At the SCAN level, MoVS4 (space group P-6m2) shows a total magnetic moment per atom of 0.16 μB per atom. At the DSH level, Cd2MnI5Cl (space group Cm) (+3% uniaxial deformation along [100]) shows a total magnetic moment per atom of 0.56 μB per atom. According to DFT-PBEsol, Fe4PtNi (space group Cmmm) has a total magnetic moment per atom of 1.84 μB per atom. At the optB88-vdW level, Ca4Pt2FeNiN2 (space group I4/mmm) shows a total magnetic moment per atom of 0.15 μB per atom. According to hybrid DFT (HSE06), the yttrium cobalt fluoride YCoF6 (space group R-3) (cell parameters taken from InCoF6) has a total magnetic moment per atom of 0.50 μB per atom. According to SOGGA, Sr2MnSnO6 (space group I4/m) has a total magnetic moment per atom of 0.30 μB per atom. According to SCAN, FePt2 (space group Immm) has a total magnetic moment per atom of 1.28 μB per atom. At the DFT-PBEsol level, Cr7Ir intermetallic (space group I4/mmm) (remark: doubtful) shows a total magnetic moment per atom of 0.14 μB per atom. At the DFT (r2SCAN) level, TaVPt6 (space group Cmmm) (+1.6% biaxial strain in the (001) plane) shows a total magnetic moment per atom of 0.16 μB per atom. According to hybrid DFT (HSE06), LaMn2Ge2N (space group Cmmm) ((001) plane strained biaxially by +2%, remaining dimensions unchanged) has a total magnetic moment per atom of 0.00 μB per atom. At the DFT (r2SCAN) level, Ti3RuAg4 intermetallic (space group P4/mmm) shows a total magnetic moment per atom of 0.09 μB per atom. According to DFT (r2SCAN), CoPt5Fe2 intermetallic (space group I4/mmm) has a total magnetic moment per atom of 1.36 μB per atom. At the MGGAC level, the magnesium vanadium oxide MgVO2 (space group C2/m) (-1% uniaxial deformation along [100]) shows a total magnetic moment per atom of 0.00 μB per atom. At the DFT (r2SCAN) level, FeTaO4 (space group I-4m2) (-3.6% biaxial strain in the (001) plane, other dimensions held) shows a total magnetic moment per atom of 0.00 μB per atom. At the DFT-PBEsol level, the cesium copper fluoride Cs3CuF6 (space group P-1) (pressurized to 2 GPa) shows a total magnetic moment per atom of 0.20 μB per atom. At the DFT-PBEsol level, Mn3FeAl6 (space group Amm2) shows a total magnetic moment per atom of 0.44 μB per atom.